compound & symmetry & theory & result \\
\hline
orthorhombic Sr$_{2}$GaBiSb & Pmmn, #59 & r2SCAN+rVV10 & V/N 33 Å³ per atom \\
tetragonal La$_{2}$Ni$_{4}$ZnGa$_{3}$ & P$\bar{4}$m2, #115 & r2SCAN meta-GGA & calculated band gap E$_{g}$ 0.0 eV \\